Computed values

Os2Rh5Cu (space group I4/mmm) by mBEEF (remark: doubtful: it includes the strain energy of another functional's geometry) → E$_{form}$ 0.20 eV atom⁻¹
SiGe$_3$ (space group P$\bar{4}$m2) by DFT-HSE06 (remark: doubtful: it includes the strain energy of another functional's geometry) → E$_{form}$ 0.01 eV atom⁻¹
Hf$_2$Mn$_3$Ga (space group R$\bar{3}$m) by DFT-r2SCAN → E$_{form}$ -0.12 eV atom⁻¹
Mg$_7$SnO$_8$ (space group R$\bar{3}$m) by DFT-HSE06 (remark: doubtful: it includes the strain energy of another functional's geometry) → E$_{form}$ -2.51 eV atom⁻¹
MgY$_2$SnO$_6$ (space group P$\bar{6}$m2) by MACE-MPA-0 (machine-learned potential) → E$_{form}$ -2.85 eV atom⁻¹
Ba2AlGaSn2H2 (space group P3m1) by MACE-MPA-0 (machine-learned potential) → E$_{form}$ -0.52 eV atom⁻¹
Mn4RuGe (space group Cmmm) by MACE-MPA-0 (machine-learned potential) → E$_{form}$ -0.09 eV atom⁻¹
CaTl$_2$Po$_4$ (space group I4/mmm) by DFT-PBEsol → E$_{form}$ -0.35 eV atom⁻¹
Rb2SnCl4 (space group C2/m) by DFT-HSE06 (remark: doubtful: it relaxed to a cell whose proportions differ from the given one's by over 8%) → E$_{form}$ -1.60 eV atom⁻¹
LiAgCrO$_4$ (space group I$\bar{4}$) by DFT-PBEsol → E$_{form}$ -1.57 eV atom⁻¹
Ca$_2$ScAgS$_4$ (space group P2/m) by DFT-r2SCAN (remark: doubtful: it includes the strain energy of another functional's geometry) → E$_{form}$ -1.87 eV atom⁻¹
Zn$_2$In$_2$GaGe (space group P$\bar{1}$), P$\bar{1}$-type order, 33% pairs of dissimilar atoms by DFT-PBEsol → E$_{form}$ 0.07 eV atom⁻¹